Computed values

| compound | space group | theory | remark | heat of formation [eV/atom] |
|---|---|---|---|---|
| Ni4Sr2GeP3 | Amm2, #38 | vdW-DF-C09 | doubtful: it includes the strain energy of another functional's geometry | -0.8 |
| W3NbSe6Te2 | P-6m2, #187 | r²SCAN | doubtful: it includes the strain energy of another functional's geometry | -0.5 |
| RhCaAs | P213, #198 | HSE | doubtful: it includes the strain energy of another functional's geometry | -1.0 |
| Ga2TaO4 | Imma, #74 | SevenNet-0 (machine-learned potential) | doubtful: it relaxed to a cell whose proportions differ from the given one's by over 8% | -1.8 |